Calculated properties

With ωB97X-D3(BJ), we obtain for the gas-phase reaction Si(CH3)3(N(CH3)2) + GeH4 → SiH(CH3)3 + GeH3N(CH3)2 an internuclear separation of the reacting Si–N bond in the first reactant of 1.74 Å, a Mayer bond order (MBO) of the reactive Si–N bond in the first reactant of 1.07, a first reactant's Hirshfeld charge on silicon of 0.41 e, a separation between the Ge and H atoms of the second reactant's reacting bond of 1.53 Å, a MBO of the reacting Ge–H bond in reactant 2 of 0.96 and a Hirshfeld charge on Ge in the second reactant of 0.24 e.
With r2SCAN+rVV10, we obtain for a surface N atom (bonded to 3 Al, and to Si of the adsorbate; 0.1 Å above the adsorbate-free surface's top heavy atom) beside reacted SiH3(NiPr2) (split into C6H16NSi (on Al and N) and H (on Al)) on bare, unpassivated (10-10) AlN (1.08 nm⁻² coverage) (remark: other products may be lower) a distance from N to its nearest bonded Al neighbour of 1.93 Å, a longest N–Al bond length of 1.98 Å and a N(surface)-Si(adsorbate) bond distance of 1.72 Å.
With r2SCAN + T-matrix, we obtain for H on N's site in wurtzite InN in P63mc (charge +2) (remark: not checked against measurements; the defect's scattering is probably a little low; a charged defect's resonance can depend on the cell's size; rough, as an atom is too loosely held to be harmonic) a lowest resonant phonon-scattering frequency, sharp or broad, from the scattering phase shifts of 1.5 THz.
Calculations on the nearest metal to an H on metal at an O vacancy holding one H (charge -1; with two electrons trapped on metals) in amorphous Ga-Zn-O with Ga:Zn = 1:1 with HSE06 ΔSCF on r2SCAN geometries (remark: not checked against measurements; a learned potential made the glass; without the cell's charged background, about 0.2 eV higher per unit of positive charge; some sites may ionize in a larger cell; some sites aren't minima in HSE06; some sites include a lasting rearrangement of the glass) yield a Zn 2p XPS binding-energy shift from the element's average in the defect-free film (mean over 11 Zn-occupied sites) of -0.05 eV, a min. ΔBE(Zn 2p) (11 Zn sites, vs. mean Zn BE of the defect-free film) of -0.49 eV and a shift in Zn 2p core-electron binding energy (ΔCEBE) from the Zn average of the film without defects, maximum of 11 zinc sites of 0.53 eV.
With r²SCAN, we obtain for a Ga atom (bonded to 4 O; to 5 O without the defect; 2.72 Å from the defect) at interstitial H (charge -1; as a hydroxyl; nearest metals Ga at 2.3 Å, Zn at 2.5 Å, Ga at 2.7 Å, Zn at 2.8 Å and Ga at 2.9 Å) in amorphous Ga-Zn-O with Ga:Zn = 2:1 (remark: not checked against measurements; a learned potential made the glass; metals trap two of the electrons; without the cell's charged background, about 0.2 eV higher per unit of positive charge; with the core hole its sign may differ) an initial-state ΔBE(Ga 1s) vs. the Ga mean in the defect-free film of 0.17 eV and an initial-state gallium 1s core-electron binding energy minus that of the same atom without the defect of 0.35 eV.
Calculations on gaseous Cr(C6H6)(CO)2 (name: (benzene)dicarbonylchromium) with G0W0@ωB97X-D3(BJ)//ωB97X-D3(BJ) (remark: not checked against measurements; a ground state's spin is unsure) yield a binding energy of occupied level 19, counted from the highest, with levels of like energy grouped of 20.2 eV, a binding energy of occupied level 20, counted from the highest, with levels of like energy grouped of 24.2 eV, a binding energy of occupied level 21, counted from the highest, with levels of like energy grouped of 27.1 eV and a binding energy of occupied level 22, counted from the highest, with levels of like energy grouped of 33.7 eV.
With optB88-vdW//rev-vdW-DF2, we obtain for dissociation of adsorbed SiH2Cl2 into adsorbed SiHCl2 and adsorbed H on Ni-terminated δ-Ni2Si(100), axes ordered b < a < c, at a CH2CHCH2 precoverage of 2.9 nm⁻² (A = 1.05 nm²) (remark: the same calculation in rev-vdW-DF2 missed its lab check on clean surfaces' barriers; the layer rearranges into a higher form than its reference, and a lower one may exist; the top lies below the separated reactants or products) a transition-state energy relative to the adsorbed reactant of -0.03 eV, an ETS − E(separately adsorbed products) of 0.12 eV, an Ea,app (from the gas-phase reactant) of -1.23 eV and a ΔETS relative to the clean surface (gas-phase reference for both) of 0.41 eV.
With r2SCAN+rVV10, we obtain for a surface O atom (bonded to Hf, and to Zr of the adsorbate; 0.3 Å above the adsorbate-free surface's top heavy atom) beside the adsorbed product of the step O-H* + O-Zr(NMe2)3* → (O)2Zr(NMe2)2* + HNMe2 (earlier: Zr(NMe2)4 binds at O-H and loses NMe2 as HNMe2) on hydroxylated monoclinic HfO2(-111) surface (2.3 terminal OH/nm², 2.3 bridging OH/nm²) (0.76 nm⁻² coverage) (remark: the product may have lower forms) a bonded O–Hf distance of 2.03 Å and an O(surface)-Zr(adsorbate) bond distance of 1.92 Å.
With optB88-vdW//rev-vdW-DF2, we obtain for the surface reaction CH3NH* → CH2NH* + H* on aluminum-terminated D023-ZrAl3(110) (remark: not checked against measurements) a reaction energy for separately adsorbed reactants and products of 0.91 eV.
With PBEsol on HSE06 geometries, we obtain for the Ga–vacancy complex (GaZr–VO) in baddeleyite (zirconium dioxide) (charge -2, spin 1/2, on the O site with 3 Zr at a mean 2.09 Å, about C1 symmetry, nucleus: Zr with 7 O at 2.04 to 2.27 Å, 3.46 Å from the atom with the most spin) (remark: hardly checked against measurements for such a metal; the orbital term is left out, and may be large; the isotropic part lacks core polarization) a Zr-91 spin-dipolar hyperfine constant A_dip (A∥ = A_iso + 2A_dip) of 0.92 MHz.
Calculations on near-interfacial V_O defect containing 2 added H atoms, a-La2O3 on a-SiO2 (d_int = 0.5 Å (in a-La2O3, from interface #1)) with HSE (remark: one site in one model; a metastable level; its depth differs with its charge; this method missed its lab check) yield an ε(+1/0) − E_VBM, a-La2O3 of 2.28 eV.
With r2SCAN-D4//ωB97X-D3(BJ), we obtain for gaseous Ta(SH)3 (name: tris(sulfanyl)tantalum) (remark: not checked against measurements; a ground state's spin is unsure; the neutral has a lower form; this method's vertical and adiabatic electronic energies are in an impossible order, so at least one is poor) an adiabatic EA with rearrangement of the anion of 3.39 eV.